Calculated properties

When CuPt-ordered Ga2PAs ((0001) biaxial strain, ε_∥ = +2.25%, ε_⊥ = 0) is calculated with DFT (PBE), the avg. NN distance r_NN is 2.440 Å, the minimum first-shell distance around P is 2.400 Å and the d_max from P to its first coordination shell is 2.465 Å.
When RhW (P-6m2, #187) is calculated with DFT (PBEsol), the cell volume per atom is 14.5 Å³ per atom.
We ran DFT (PBEsol) on Al3Ag2Co (P3m1, #156) (ferromagnetically ordered) and found that its formation energy from the elements is 0.00 eV atom⁻¹.
When hafnium(IV) oxide (HfO2) (Pbca, #61) is calculated with PET-MAD-S 1.6 (machine-learned potential), the total-energy difference E − E_Pca21 is -12.34 meV/atom.